Formula	Case	Theory	Remark	Isotropic ²⁹Si hyperfine coupling a [MHz]	Axial ²⁹Si hyperfine coupling b (A∥ = a + 2b) [MHz]
Si	Be_Si, charge -1, spin 1/2, about C3v symmetry, nucleus: Si with 3 Si at 2.36 Å and 1 Be at 2.37 Å, with the most spin	DD-PBE0 on HSE06 geometries	probably depends on the cell's size; the isotropic part lacks core polarization	-82.8	-21.8